First-principles data

DFT (r2SCAN) gives the (100) surface plane of alpha-potassium bifluoride (F termination above KH) a surface energy γ of 0.28 J/m².
r2SCAN+rVV10 predicts that cubic MgCaRb2Br6 (#225) has a volume of 32.4 A^3/atom.